With DFT (PBEsol), we obtain for charge-compensated Y-doped tetragonal Hf0.5Zr0.5O2 (P42/nmc) with Y on 12.5% of cation sites and vacancies on 3.12% of O sites (clamped to the polar phase's (111) plane at -2% biaxial strain, in its own lowest orientation, one quasi-random Hf14Zr14Y4O62 cell) (remark: the same calculation in r2SCAN+rVV10 missed its lab check; linear only in small fields; functionals disagree widely) a tr(ε^S)/3 (static, relative) of 33.6, a static ε^S33 in the film frame, fourfold axis at ~55° to the film normal of 42.1, a smallest principal component of the clamped static dielectric tensor of 24.7, an intermediate principal clamped static permittivity ε^S of 32.6 and a largest principal static dielectric constant at fixed strain of 43.4.
Calculations on polar orthorhombic (Pca21) HfO2 ((011) film at +3% biaxial strain) with DFT (r2SCAN) (remark: not checked against measurements) yield an a-axis lattice constant of 5.404 angstrom, a b of 5.046 angstrom and a cell parameter c of 5.096 angstrom.
Calculations on wz-AlN with B on 8.33% of all cation sites, ordered into alternate cation layers along c (stress-free, Al44B4N48 cell, uniform polarization reversal through the layered hexagonal structure) with r²SCAN+rVV10 yield a c-axis spontaneous polarization, half the polarization change on switching of 139.2 μC/cm², an average anion displacement during polarization switching, measured against the cations of 1.164 angstrom and a path-averaged dynamical charge of the anion of -2.97 e.
With r²SCAN-D4//ωB97X-D3(BJ), we obtain for gas-phase OH⁺ formation via e⁻ + TiF3(OH) → TiF3 + OH⁺ + 2e⁻ (remark: not checked against measurements) a thermochemical threshold Eth(0 K) of 17.76 eV.
Calculations on gaseous MoH(CO) (name: carbonylhydridomolybdenum) with PBE0-D3(BJ)//ωB97X-D3(BJ) (remark: the doublet is spin-contaminated, so the true gap may differ much) yield an electronic energy difference, doublet minus sextet of 0.62 eV.
With optB88-vdW//rev-vdW-DF2, we obtain for H atom transfer from adsorbed CH3CNCH3 to the Al-terminated θ-CuAl2(001) surface, leaving CH3CNCH2* (remark: the same calculation in rev-vdW-DF2 missed its lab check) an energy barrier for the surface reaction from the adsorbed initial state of 0.82 eV.
Calculations on the band of the bend of GeH bonded to two Ge and Si (mixed with the bend of GeH bonded to Ge and two Si; 2 modes per cell) on Si0.5Ge0.5(100), with OH on each dimer's Si and H on its Ge, on alternate sides of the row (1.2 nm² cell) with rev-vdW-DF2 (remark: one random arrangement of the alloy) yield an intensity-weighted harmonic frequency ΣI_iω_i/ΣI_i of 522 1/cm.
Calculations on Ru at an interstitial site in Si3 Ti5 (P6_3/mcm) with PBEsol on r²SCAN geometries (remark: not checked against measurements) yield an impurity formation energy of Ru with μ_Ru = E_bulk(Ru) of 1.11 eV.
Calculations on a rutile TiO2/GeO2 (001) superlattice (3 and 1 cation planes in turn, stress-free, space group Amm2, the ideal rutile cell's axes a ≤ b) with DFT (PBEsol) (remark: not checked against measurements) yield an a-axis lattice constant of 4.553 angstrom, a lattice constant b of 4.553 angstrom, a unit-cell edge length c of 2.936 angstrom, a volume per f.u. of 30.43 Å^3 and a largest deviation of α, β or γ from 90° of 0.4 deg.
Calculations on the 180° DW on (010) in o-Hf0.5Zr0.5O2 (Pca21) (with the tetragonal pattern reversed and the polar layers in register, which is locally Pbca, cations ordered in planes that alternate along c) with r²SCAN+rVV10 (remark: not checked against measurements) yield a domain-wall energy of -30.5 mJ/m², a coherent domain-wall motion barrier per step, with O kept in its cation tetrahedron of 561.8 mJ/m², a critical field for rigid domain-wall motion at 0 K with oxygen remaining in its cation tetrahedron of 37 MV/cm, a difference in polarization between the two sides of the wall, O staying in its cation tetrahedron of 107.8 μC/cm² and an expansion across the domain wall of -3 pm.
With LAK on r²SCAN geometries, we obtain for an O atom (bonded to 2 Ga; to 2 Ga and 1 Zn without the defect; 1.91 Å from the defect) at interstitial H (charge +1; as a hydroxyl; nearest metals Ga at 2.5 Å, Ga at 2.7 Å, In at 2.8 Å, Ga at 3.3 Å and Ga at 3.9 Å) in low-density amorphous InGaZnO4 (4.75 g/cm³) (remark: such values missed their lab check; a learned potential made the glass; includes a lasting rearrangement of the glass) a ¹⁷O quadrupole coupling constant (C_Q) of -5.99 MHz.
With rev-vdW-DF2, we obtain for the band of the wag of SiH2 bonded to two Si (one mode per cell) at the reacting site after the step Si2H6(g) → Si2H5* + H* (at two bonded surface atoms (bare Si and bare Si)) on H-terminated Si(110) (apart from the reaction site) (1.3 nm² cell) (remark: the product may have lower forms) a ν̃_harm of 702 1/cm.
With PBEsol ΔSCF on HSE06 geometries, we obtain for an O atom (bonded to 1 Si at 1.71 Å and 2 Hf at 2.08 to 2.12 Å; 2.0 Å from the defect's centre; 0.1 Å into the monoclinic HfO2 from the interface) at an O vacancy (charge -1; spin moment 1 μB; 0.2 Å into the monoclinic HfO2 from the interface) in a stack of monoclinic HfO2(001) on amorphous SiO2 (remark: atoms' shifts narrowly missed their lab check; one small model of the interface) an initial-state part of the O 1s XPS chemical shift, measured from the mean line position within the monoclinic HfO2 with the defect absent of -0.43 eV and a final-state relaxation contribution to the O 1s BE shift relative to the average for atoms inside pristine monoclinic HfO2 of 0.31 eV.
With r²SCAN ΔSCF on HSE06 geometries, we obtain for the mean line of the regular Ge atoms inside the Si0.5Ge0.5 in a stack of SiO2/Si0.5Ge0.5(001) with the substrate at its relaxed lattice constant (remark: one small model of the interface; the alloy is an ordered stand-in) a Ge 2p XPS chemical shift relative to the free GeH4 molecule (solid referred to the valence band edge of Si0.5Ge0.5, molecule to the vacuum level) of -7.66 eV.
Calculations on the gas-phase reaction AsEt3 → AsHEt2 + C2H4 with transition-state theory on CCSD(T)//PBE0-D3(BJ) (remark: not checked against measurements) yield a log10 k∞ (s⁻¹) at 200 °C of -16.2, a log10 k∞ (s⁻¹) at 300 °C of -10.9 and a log10 k∞ (s⁻¹) at 400 °C of -7.2.
Calculations on a full inhibitor layer of 1,2,4-triazole (bound by triazole + NH2* → C2H2N3* + NH3) on amorphous Si3N4 with 4.3 NH2 and 4.3 NH per nm² (1.16 nm² cell, 3.4 molecules per nm²) with r²SCAN+rVV10 (remark: one patch of a glass that a learned potential made; the slab has a lower form; this layer may not form) yield a largest pinhole diameter after desorption of the least strongly bound molecule of 4.9 angstrom, a van der Waals surface coverage of 0.63, a diameter of the largest pinhole in the layer of 3.5 angstrom and an average height of each molecule's highest atom above the surface of 2.7 angstrom.
Calculations on Br on Se's site in GeAsSe (Pnna) with DD-RSH-CAM yield a shortest Br–Ge bond length, q = +1 of 2.45 angstrom, a magnitude of the Br displacement from its lattice site for defect charge +1 of 0.15 angstrom, a shortest Br–Ge bond length, q = -1 of 2.34 angstrom and a magnitude of the Br displacement from its lattice site for defect charge -1 of 0.13 angstrom.
Calculations on slip by 1/3[2-1-10] on (0001) in GaN (P63mc) (in the shuffle set) with DFT (r2SCAN) yield a Burgers vector magnitude of the slip of 3.184 angstrom.
With r²SCAN-D4//PBE0-D3(BJ), we obtain for the gas-phase reaction TiCl3 → TiCl2 + Cl a bond dissociation energy at 298 K (as an enthalpy) of 455.6 kJ mol⁻¹.
With r²SCAN+rVV10, we obtain for a 3-atom W cluster on bare cubic TaN(100), distorted (lowest form found, unreacted with the surface) (remark: this method missed its lab check; rests on an intact structure that is metastable against reacting with the surface; the program warned about an electronic state; the slab's magnetism may be an artefact; a soft, vacancy-free slab, unlike the real crystal) an island binding energy per atom with respect to well-separated adatoms (> 0 if bound) of 1.34 eV, a detachment energy of one atom to an isolated adatom of 2.07 eV, a formation energy per atom relative to the bulk metal of 2.81 eV and an Eb/n relative to isolated gas-phase atoms (positive = bound) of 5.55 eV.
With B2GP-PLYP-D3(BJ)//ωB97X-D3(BJ), we obtain for the gas-phase bond fission of CCl3Br yielding CCl2Br + Cl (remark: not checked against measurements) a bond cleavage energy at 0 K of 2.81 eV.
Calculations on randomly distributed substitutional Si on Ti sites in N1 Ti1 (Fm-3m) (2.9 per 100 lattice sites, or 6% of the Ti sites) with r²SCAN on PBEsol geometries yield an approximate relative contribution of titanium to the PDOS at EF of 88 %, an approximate relative contribution of nitrogen to the PDOS at EF of 11 % and an approximate relative contribution of silicon to the PDOS at EF of 1 %.
Calculations on the third transition state in the aqueous cleavage of the Si-Ge bond of Si(OSiH3)(GeH3)2-GeH3 (a cluster model of SiGe under its native oxide) by OH⁻ (3 further explicit waters, etchant at 1 mol/L, associative path; at this point: H transfer) with ωB97M-V/SMD//B3LYP-D4 yield an IAO atomic charge at the Si centre of 1.12 e and an IAO partial charge of the leaving germanium atom of -0.12 e.
With r²SCAN+rVV10, we obtain for H2 adsorbed on methylated amorphous SiO2 (a model of SiOCH), with 2.8 Si-CH3 and 1.4 OH per nm², carrying the product of O-H* + Mo(NtBu)2(NMe2)2 → O-Mo(NtBu)2(NMe2)* + HNMe2 (1.45 nm² cell) (remark: one patch of a glass that a learned potential made; the reference surface relaxed to a lower form; the slab may have a lower form) a shortest adsorbate–surface H–Mo distance (H of the adsorbate, Mo of the surface) of 3.29 angstrom and a Bader charge of the adsorbate of -0.01 e.